kappa-Ga2O3 (Pna21) by r2SCAN -> bulk modulus 201 GPa [experiment: Ga2O3 (β, C2/m): bulk modulus = 185 GPa (Voigt average from measured single-crystal stiffnesses)]
KCuO2 (Immm) by r2SCAN+U -> bulk modulus 41 GPa
rhombohedral Pd3In2S2 (R-3m) by r2SCAN -> bulk modulus 78 GPa
monoclinic ReRuOs (P2_1/m) by r2SCAN -> bulk modulus 389 GPa
orthorhombic Tl2SmCl5 (Pnma) by r2SCAN+rVV10 -> bulk modulus 27 GPa
trigonal Mn2TiO6 (P-31m) by r2SCAN+U -> bulk modulus 243 GPa
tetragonal Nb5Te4 (I4/m) by r2SCAN -> bulk modulus 82 GPa
monoclinic YMo2SbO9 (C2/c) by r2SCAN -> bulk modulus 53 GPa
Be5Si2N6 (C2/c) by r2SCAN -> bulk modulus 226 GPa
monoclinic Tl5AlO4 (P2_1/c) by r2SCAN -> bulk modulus 18 GPa
Nb2GaC MAX phase (P63/mmc) by PBEsol -> bulk modulus 192 GPa
orthorhombic HfSnO4 (Cmmm) by PBEsol -> bulk modulus 206 GPa